With DFT-r2SCAN, we obtain for Ru (Fm-3m) (in biaxial tension in (111), equal strains in the plane, free along its normal) (remark: not checked against measurements; run without spin, though a magnetic state lies lower at the highest stress; approximate; only a few wavevectors were tested) an ideal strength (true stress, limited by phonon instability) of 14.1 GPa and a critical biaxial engineering strain εc for the first instability of 2.1 %.
Calculations on NbAl3 (I4/mmm, #139) (tI8 D0₂₂, shear loading on (110) toward [1-10], all other stresses relaxed) with DFT-r2SCAN (remark: not checked against measurements; approximate; only a few wavevectors were tested) yield an ideal strength (true stress, limited by phonon instability) of 12.4 GPa and an engineering shear strain at which the crystal first becomes unstable of 18.1 %.
With DFT-r2SCAN, we obtain for ZnS (F-43m) (in tension along [100], other stresses relaxed) (remark: not checked against measurements; approximate; only a few wavevectors were tested) an ideal strength (true stress, limited by phonon instability) of 24.6 GPa and an engineering strain at which the crystal first becomes unstable in tension of 30.8 %.